DFT results

crystal; space group; system; theory; mean density of states in a window of roughly ±0.4 eV centred on E_F [states/eV per atom]
Ti₂WMoC₃; P1; Sc-on-Ti substitution (Sc_Ti) (site 2 of 2), 1 out of 8; HSE06; 0.303
BaPdN; P42/mmc; Cl substituting for N, 1 in 8; HSE06; 0.354
Ti₄C₂SbP; P-6m2; neutral P monovacancy (V_P), 32-site supercell; HSE12s; 0.410
MgYIr₄; F-43m; Pt-on-Ir substitution (Pt_Ir), doped with 25% platinum; LAK; 0.728
YNi₂GeP; I4mm; neutral Y antisite on the Ni site (Y_Ni), 25-site supercell; r2SCAN; 0.378
SrCaRu₂O₆; Amm2; P-on-O substitution (P_O) (site 2 of 4), 1 out of 18; HSE12s; 0.221
Hf₃Zn₃N; Fd-3m; -; r2SCAN; 0.552
Hf₂Nb₂CN₃; P2/m; neutral N antisite on the C site (N_C), 32-site supercell; r2SCAN; 0.376